DFT results

* rock-salt SrO, Si-on-O substitution (Si_O), 1-in-16 replacement: PBEsol calculated gap between filled and empty levels 0.000 eV
* SnIn2ZnAs4 (I-42m, No. 121): r2SCAN calculated gap between filled and empty levels 0.178 eV
* LiTaRuSi (F-43m), neutral Si vacancy, 32-atom cell: TM (remark: doubtful: the cell isn't fully relaxed) calculated gap between filled and empty levels 0.000 eV
* ordered In0.8Ga0.2P0.2As0.8 (Cm, No. 8), Sb-on-As substitution (Sb_As) (site 4 of 4), with 12.5% antimony: PBEsol calculated gap between filled and empty levels 0.000 eV
* Cd2Hg2S3Te (Pm), neutral Te-on-S antisite (site 2 of 3), 32-atom cell: AM05 (remark: doubtful: the k-points may have missed a band edge, or a crossing of bands) calculated gap between filled and empty levels 0.165 eV
* AlLiP2S6, Te-on-P substitution (Te_P) in a sheet, 1-in-8 replacement: sX-LDA calculated gap between filled and empty levels 1.156 eV, net spin moment of the cell 1 μB, largest spin moment on one atom 0.323 μB
* Bi3TeS2 (P-3m1, No. 164), neutral vacant S site (Va_S) (6-fold site), 48-atom supercell: r2SCAN+D4 calculated gap between filled and empty levels 0.149 eV
* AgC4N3 (Ima2, No. 46), B-on-N substitution (B_N) (site 2 of 2), with 16.7% boron: evGW0@r2SCAN calculated gap between filled and empty levels 3.155 eV
* ordered CuIn0.5Al0.5Se2 (I-42m, No. 121), Tl-on-In substitution (Tl_In), 1-in-4 replacement: r2SCAN calculated gap between filled and empty levels 0.093 eV
* ordered Cd0.375Hg0.125Zn0.5S (Pm, No. 6), Au-on-Zn substitution (Au_Zn) (site 1 of 4), 1-in-8 replacement: vdW-DF-cx calculated gap between filled and empty levels 0.000 eV
* wurtzite MgTe (P63mc), Ru substituting for Mg, 1 in 18: r2SCAN calculated gap between filled and empty levels 0.397 eV
* Fe2CdO4 (I41/amd, No. 141), neutral vacant Fe site (Va_Fe), 28-atom supercell: BLYP calculated gap between filled and empty levels 0.000 eV
* BiAgOSe (P4/nmm, No. 129), neutral vacant Bi site (Va_Bi), 32-atom supercell: HSE06 calculated gap between filled and empty levels 0.000 eV
* hexagonal InYO3 (P63cm, No. 185), Cd-on-Y substitution (Cd_Y) (site 2 of 2), 1-in-6 replacement: DD-RSH-CAM calculated gap between filled and empty levels 0.000 eV, net spin moment of the cell 1 μB, largest spin moment on one atom 0.172 μB
* Cs2Ca2PAs (P4mm), La substituting for Ca, 1 in 8: DD-r2SCANH calculated gap between filled and empty levels 0.000 eV
* SnAu4Sr (F-43m, No. 216), La-on-Sr substitution (La_Sr), 1-in-4 replacement: BLYP calculated gap between filled and empty levels 0.000 eV
* ordered Cd0.5Hg0.5Se0.5Te0.5 (P3m1, No. 156), Cl-on-Se substitution (Cl_Se) (site 1 of 3), 1-in-9 replacement: MS-B86bl (remark: doubtful: the moment doesn't fit the electron count, so bands are partly filled on this k-mesh) calculated gap between filled and empty levels 0.000 eV
* AgInTe2 (I-42d), Ta substituting for Ag, 12.5% Ta: PBEsol (remark: doubtful: the moment doesn't fit the electron count, so bands are partly filled on this k-mesh) calculated gap between filled and empty levels 0.000 eV
* antifluorite Li2O, Be-on-Li substitution (Be_Li), 1-in-32 replacement: CAM-B3LYP calculated gap between filled and empty levels 0.000 eV
* Sn3Sr5 (Fmmm, No. 69), neutral Sn self-interstitial (Sn_i), 32-atom supercell: r2SCAN calculated gap between filled and empty levels 0.000 eV
* ordered TiSnS0.5Se3.5 (P3m1, No. 156), neutral Se self-interstitial (Se_i), 36-atom supercell: HSE06+D3(BJ) (remark: doubtful: the cells may differ in a second way, such as a distortion that only some of them made, so their differences needn't come from the stated change) calculated gap between filled and empty levels 0.000 eV
* PdZrSi (Pnma, No. 62), Cu-on-Pd substitution (Cu_Pd), with 25% copper: HSE06 calculated gap between filled and empty levels 0.000 eV
* Pb3O4 (Pbam), B substituting for O (4-fold site), 1 in 16: DD-RSH-CAM calculated gap between filled and empty levels 0.000 eV
* SnIn2Te (I-42d, No. 122): PBEsol calculated gap between filled and empty levels 0.000 eV
* molybdenite (MoS2) (P63/mmc, No. 194), K-on-Mo substitution (K_Mo), 1-in-8 replacement: rVV10 calculated gap between filled and empty levels 0.000 eV
* ordered Ga0.625Al0.375P0.625As0.375 (Pm, No. 6), Se-on-P substitution (Se_P) (site 5 of 5), 1-in-10 replacement: LDA calculated gap between filled and empty levels 0.000 eV
* NbOCl2Br (C2), Se substituting for Br, 1 in 6: HSE06+D3(BJ) calculated gap between filled and empty levels 1.548 eV, net spin moment of the cell 1 μB, largest spin moment on one atom 0.618 μB
* ordered Cd0.8Hg0.2Se0.4Te0.6 (Cm, No. 8), Bi-on-Te substitution (Bi_Te) (site 2 of 3), 1-in-9 replacement: LDA (remark: doubtful: the moment doesn't fit the electron count, so bands are partly filled on this k-mesh) calculated gap between filled and empty levels 0.000 eV
* Ga4NPAs2 (Amm2, No. 38), neutral vacant As site (Va_As), 32-atom supercell: mBEEF calculated gap between filled and empty levels 0.000 eV
* ordered Ge0.75Si0.25 (Pmc21, No. 26), Al-on-Ge substitution (Al_Ge) (site 3 of 3), 1-in-24 replacement: GFN1-xTB (tight binding) calculated gap between filled and empty levels 0.000 eV
* TiTlCs2Cl6 (R-3, No. 148): HSE06 calculated gap between filled and empty levels 2.714 eV, largest spin moment on one atom 0.882 μB
* InGaZnO4 (R3m), Cr substituting for In, 1 in 4: PBEsol calculated gap between filled and empty levels 0.336 eV